First-principles data

| compound | symmetry | case | theory | remark | result |
|---|---|---|---|---|---|
| Mg2AuSn intermetallic | P4/mmm, tetragonal | (110) face, 9.2 Å film | PET-OMat-S (machine-learned potential) | - | specific surface energy 0.58 J/m^2 |
| CoCu3 intermetallic | C2/m, monoclinic | - | PBEsol+DMFT | - | calculated E_gap 0.00 eV |
| Hf2S | P63/mmc | Au substituting for Hf, 1 in 16 | GGA-PBEsol | - | density of states within about 0.4 eV of the Fermi energy 0.481 states/eV per atom |
| Hf2TiGeO8 | Pmmm, orthorhombic | neutral Hf vacancy (VHf) (site 1 of 2), 36-atom cell | mBEEF | - | calculated HOMO-LUMO gap 0.000 eV |
| tantalum molybdenum nitride (TaMoN) | P4/nmm, tetragonal | (110) face, 6.5 Å film | r2SCAN+SOC | - | density of states within about 0.2 eV of the Fermi energy 0.489 states/eV per atom |
| Rh2In2Sn intermetallic | P4/mbm, tetragonal | (100) face, 3.5 Å film | r2SCAN+SOC | doubtful: it includes the strain energy of another functional's geometry | specific surface energy 1.28 J/m^2 |
| indium gallium telluride (InGa2Te3) | Cm, monoclinic | - | rVV10 | - | formation energy from the elements -0.31 eV/atom |
| SrZnRhSn2 | P4/nmm | (100) surface, 4.6 Å film | GGA-PBEsol | - | calculated E_gap 0.00 eV |
| Ti5Co intermetallic | P6_3/mmc, hexagonal | - | HSE | - | density of states within about 0.4 eV of the Fermi energy 0.899 states/eV per atom |
| MnCo3Ru2 intermetallic | Amm2, orthorhombic | - | DFT-LDA | doubtful: it includes the strain energy of another functional's geometry | formation energy from the elements 0.02 eV/atom |
| barium calcium tin oxide (BaCaSn2O6) | Pmn2_1, orthorhombic | S on the O site (SO) (site 1 of 4), 1 in 24 | GGA-PBEsol | - | substitutional energy 3.89 eV |
| rock-salt GaTe | Fm-3m | N substituting for Te, 1 in 16 | mBEEF | - | density of states within about 0.4 eV of the Fermi energy 0.372 states/eV per atom |